Calculated properties

SnGe₃O₄ (P1, triclinic) (biaxial ε_∥ = +2.25%, (001) plane) was studied in rVV10 (remark: without LO-TO splitting), where its top zone-centre optical mode equals 528 cm⁻¹.

Experiment gives unstrained Cu3AsSe4 (I-42m) a band gap of 0.88 eV (298 K). Cu3AsSe4 (I-42m) (+1.5% shear strain between [110] and [001]) was studied in optB88-vdW, where its computed electronic band gap equals 0.0 eV.

Within r²SCAN, the Ta-Ir compound Ta₇Ir (I4/mmm, tetragonal) is found to have a volumetric mass density of 17.46 g/cm^3, an average nearest-neighbour interatomic distance of 2.810 Å, an a-axis length of 4.598 Å, a c lattice constant of 13.12 Å and a first-shell ⟨d⟩ at the Ta site of 2.977 Å.

Within PBEsol, CaInAlTe4 (P4/nbm) is found to have a computed electronic band gap of 0.3 eV.

Within PBEsol, the gold iridium sulfide AuIrS₂ (R3̄m, rhombohedral) is found to have a cell volume per atom of 19 Å³ per atom.

Within PBEsol, wurtzite beryllium sulfide (remark: without LO-TO splitting) is found to have a top zone-centre optical mode of 616 cm⁻¹.

V5Ru (Cmmm) (+1.5% biaxial strain in the (100) plane, other dimensions held) was studied in HSE06, where its minimum optical phonon frequency ω_min at the Γ point (imaginary modes negative) equals 182.6 cm⁻¹.

Within r²SCAN, the Cr-Fe-Al compound Cr₂FeAl (Pmmm, orthorhombic) (biaxial ε_∥ = -2.4%, (001) plane) (remark: without LO-TO splitting) is found to have a top zone-centre optical mode of 417 cm⁻¹.

FeAsTe (P21/c) (-1% uniaxial strain along [010]) was studied in HSE06, where its cell volume per atom equals 17 Å³ per atom.

Within LDA, the indium tin telluride InSnTe₃ (P3̄1m, trigonal) is found to have a computed electronic band gap of 0.0 eV.

Within LDA, Cd₅MgS₂Te₄ (P3m1, trigonal) is found to have a cell volume per atom of 29 Å³ per atom.

Within HISS, the Ti-Cu compound Ti₅Cu₃ (P4̄m2, tetragonal) is found to have a computed electronic band gap of 0.0 eV.

Within LDA, CdSn2IBr5 (Cm) (remark: doubtful: it includes the strain energy of another functional's geometry) is found to have an enthalpy of mixing ΔH_mix from the C2/m end members CdSn₂I₆ and CdSn₂Br₆ of 22.25 meV per atom.

the Ta-Nb-Mo-Pt compound TaNb₃Mo₃Pt (Pmmm, orthorhombic) was studied in r²SCAN, where its electronic DOS in a window of about ±0.4 eV centered on the Fermi energy equals 0.675 states/eV per atom, its ω_max(Γ) of the simulation cell equals 252.8 cm⁻¹ and its enthalpy of mixing ΔH_mix from the Pmmm end members Nb₄Mo₃Pt and Ta₄Mo₃Pt equals -1.548 meV per atom.

Within PBEsol, the cadmium hafnium nitride CdHfN₂ (R3̄m, rhombohedral) is found to have a conduction-band effective mass of 0.22 m0.

A15 V3Au (Pm-3n) (-1.2% biaxial strain in the (001) plane) was studied in r²SCAN, where its strain energy per atom equals 5.646 meV per atom and its average in-plane stress (σ_xx + σ_yy)/2 (tensile > 0) equals -5.447 GPa.

Bi3Sb2Te (P-3m1) was studied in PET-OMat-S (machine-learned potential) (remark: doubtful: it relaxed to a cell whose proportions differ from the given one's by over 8%), where its cell volume per atom equals 33 Å³ per atom.

Within DD-RSH-CAM, Ga₂In₅P₅As₂ (R3m, rhombohedral) (under an applied pressure of 2 GPa) is found to have a computed electronic band gap of 1.0 eV.

GeSi₄C₅ (I4̄m2, tetragonal) was studied in r²SCAN, where its minimum optical phonon frequency ω_min at the Γ point (imaginary modes negative) equals 190.7 cm⁻¹, its average κ_L at 300 K equals 205.3 W m⁻¹ K⁻¹, its κ_L perpendicular to c at 300 K equals 248.0 W m⁻¹ K⁻¹ and its direction-averaged lattice contribution to the thermal conductivity at 300 K with every element isotopically pure equals 259.5 W m⁻¹ K⁻¹.

Within LDA, 2H-CuAlO2 (P63/mmc) (remark: doubtful: it includes the strain energy of another functional's geometry) is found to have a formation energy per atom of -2.4 eV per atom.

Mg2Cu3S4Te (R3m) was studied in MACE-MPA-0 (machine-learned potential), where its G_VRH equals 11.42 GPa, its isotropic Young's modulus in the Voigt–Reuss–Hill (VRH) scheme equals 31.83 GPa, its elastic stiffness constant C11 equals 74.66 GPa, its elastic stiffness constant C12 equals 47.48 GPa, its elastic stiffness constant C13 equals 30.99 GPa and its elastic stiffness constant C33 equals 79.25 GPa.

Al₃As₂Sb (I4̄m2, tetragonal) (under an applied pressure of 4 GPa) was studied in PBEsol, where its computed electronic band gap equals 1.0 eV.

Within PBEsol, LiHfRhPb (F-43m) (remark: without LO-TO splitting) is found to have a top zone-centre optical mode of 371 cm⁻¹.

hR24-WB3 (R-3m) was studied in RPA@r²SCAN, where its formation energy per atom equals -0.3 eV per atom.

the potassium tin hydride KSnH (P2₁/m, monoclinic) was studied in PBEsol, where its conduction-band effective mass equals 0.13 m0.

Cu₂MgSiSeTe₃ (Cm, monoclinic) ((001) in-plane biaxial strain of +2.25%, no out-of-plane cell relaxation) was studied in HSE06 (remark: without LO-TO splitting), where its top zone-centre optical mode equals 370 cm⁻¹.

Within mBEEF, the calcium cobalt aluminum silicide CaCoAlSi₂ (I4̄m2, tetragonal) is found to have an electronic DOS in a window of about ±0.2 eV centered on the Fermi energy of 0.513 states/eV per atom.

BaSiF (R3̄m, rhombohedral) was studied in HSE06, where its computed lowest direct band-gap energy E_dir equals 0.494 eV.

Hf3Pt2Au (P4/mmm) was studied in LDA, where its electronic DOS in a window of about ±0.2 eV centered on the Fermi energy equals 0.850 states/eV per atom.

the lead magnesium iodide Pb₂MgI₆ (P3̄1m, trigonal) was studied in r²SCAN+rVV10 (remark: doubtful: it includes the strain energy of another functional's geometry), where its formation energy per atom equals -1.1 eV per atom.

WHf3Se8 (P-6m2) (on the lattice of WHf3S8) was studied in rVV10, where its minimum optical phonon frequency ω_min at the Γ point (imaginary modes negative) equals 16.28 cm⁻¹.

the Ta-Co-Ni compound TaCo₂Ni (P4/mmm, tetragonal) was studied in r²SCAN, where its cell volume per atom equals 12 Å³ per atom.